| crystal | space group | system | theory | volume [Å³ per atom] |
|---|---|---|---|---|
| Fr2NbOF5 | I4mm | -4.5% uniaxial deformation along [100] | r2SCAN+rVV10 | 22 |
| Hg2CdSTe2 | Cm | - | Stillinger-Weber (force field) | 31 |